Computed values

r2SCAN run on hexagonal Cu₃Pd in P6₃/mmc finished: electron-phonon resistivity at 300 K = 3.0 micro-ohm cm